Calculated properties

Crystal & Symmetry & Case & Functional & Remark & Result & experimental value \\
\hline
Ni3In & Pm-3m & gold-for-nickel substitution (Au_Ni), substitution level 1/24 & DFT-LDA & - & density of states within about 0.4 eV of the Fermi energy 1.316 states/eV per atom & - \\
palladium monotelluride (PdTe) & R3m & - & r2SCAN meta-GGA & - & length of lattice vector a 11.19 Å; cell length c 3.770 Å; density 8.548 g cm⁻³; average nearest-neighbor distance 2.689 Å; shortest interatomic distance 2.689 Å & PdTe (kotulskite, nickeline type, P63/mmc): density 9.18 g/cm³ \\
Ta2W & - & film with its surfaces parallel to the (001) planes, around 10 Å in thickness & HSE06 hybrid DFT & - & computed band gap 0.00 eV & - \\
BC8 silicon & - & substitutional chromium (Cr_Si), substitution level 1/64 & DFT (PBEsol) & doubtful: the moment doesn't fit the electron count, so bands are partly filled on this k-mesh & computed energy separation between the highest filled and lowest empty states 0.000 eV & - \\
RhPtGe2 & Pmn21 & (010) face, 16.6 Å slab & optPBE-vdW & - & density of states within about 0.2 eV of the Fermi energy 0.430 states/eV per atom & - \\
NbVO5 & Pnma & indium-for-vanadium substitution (In_V), substitution level 1/4 & r2SCAN meta-GGA & - & substitution energy E_sub 8.46 eV & - \\
BaIrRhP2 & I-4m2 & - & r2SCAN meta-GGA & - & mean atomic volume 19.9 A^3/atom & - \\
orthorhombic perovskite SZO & Pnma & molybdenum-for-zirconium substitution (Mo_Zr), doped with 25% molybdenum & r2SCAN meta-GGA & - & total spin moment per cell 2 μ_B & - \\
Al2B5N7 & Cm & neutral boron vacancy defect (Vac_B) (site 2 of 3), 42 atoms/cell & HSE12 & doubtful & computed largest gap near E_F 2.097 eV & - \\
Nb2Co3Ag & Ama2 & (010) surface, 8.3 Å film & PET-OMat-S (machine-learned potential) & - & surface energy γ 1.88 J/m² & - \\
Sc4IrCo2 & R-3m & aluminum-for-cobalt substitution (Al_Co), substitution level 1/8 & DFT (PBEsol) & - & density of states within about 0.4 eV of the Fermi energy 0.604 states/eV per atom & - \\
HgZn4SeTe4 & Cm & (010) face, 8.6 Å slab & r²SCAN+rVV10 & - & surface energy γ 0.38 J/m² & - \\